calcium silver arsenide (CaAg₂As₂) (I4/mmm, No. 139)
functional: DFT (r2SCAN)
real part of the dielectric function at 633 nm: -1.4
ε2 at 633 nm: 14